Computed values

formula; method; ideal work of separation [J m⁻²]; minimum distance across the interface d_min [Å]; interfacial dipole [eV]
PbSe (110)/GeS (001) stack, lattice match 3; r2SCAN+rVV10; 0.352; 2.46; -0.675